| formula | space group | case | functional | remark | indium-115 isotropic HFC constant [MHz] | axial hyperfine parameter b for indium-115 (with A∥ = a + 2b) [MHz] |
|---|---|---|---|---|---|---|
| bixbyite In$_2$O$_3$ | Ia-3 | carbon-on-oxygen substitution neighboring the oxygen vacancy, charge +1, spin 1/2, about C1 symmetry, nucleus: In with 1 C at 2.11 Å and 4 O at 2.11 to 2.26 Å, 2.11 Å from the atom with the most spin | r2SCAN on HSE06 geometries | this charge is never the stable one; the isotropic part lacks core polarization | -307 | 4.74 |